Computed values

## Ga_i at the a-SiO<sub>2</sub>/a-InGaZnO<sub>4</sub> interface (model no. 2), within amorphous SiO<sub>2</sub>, 2.3 Å off interface 2, attached to 5 O in charge state q = +3, to 1 O in charge state q = +1
HISS results
remark: one site in one model; one charge is only metastable; not converged with the cell's size; an unsure charge correction; its depth differs with its charge; the same calculation in HSE06 missed its lab check
thermodynamic transition level ε(+3/+2) relative to the valence band maximum of amorphous InGaZnO<sub>4</sub>: 4.53 eV